Calculated properties

Task: estimate the r2SCAN result for Ga-site Mg (Mg_Ga) in hexagonal GaN (charge -1, C3v symmetry, local vibrational mode: the 2nd highest of 2, in a phonon gap).
Answer: angle between the c axis and the displacement of the defect Mg atom 2 °

Q: What does r2SCAN give for O-site N neighboring Sn-site Ga (N_O–Ga_Sn) in rutile SnO2 (charge +4, C1 symmetry, local vibrational mode: the 4th highest of 4 found about its light atoms, in a phonon gap)?
A: The angle between the c axis and the displacement of the defect N atom is 77 °.